| formula | symmetry | method | n-type doping limit below the conduction-band bottom [eV] | p-type doping limit above the valence-band top [eV] |
|---|---|---|---|---|
| MgGaAlTe4 | I-4 | the study of doping limits (r2SCAN+rVV10, against HSE06's band edges) | 0.50 | 0.75 |